Calculated properties

TaTiO4 in Cmmm, (010) surface, 3.4 Å film
functional: LDA
density of states within about 0.2 eV of the Fermi energy: 0.392 states/eV per atom
near-EF spin polarization: 99.53 %
max. atomic spin moment ms: 0.999 μ_B

HfZrC2 in R-3m
functional: PBEsol
density of states within about 0.2 eV of the Fermi energy: 0.146 states/eV per atom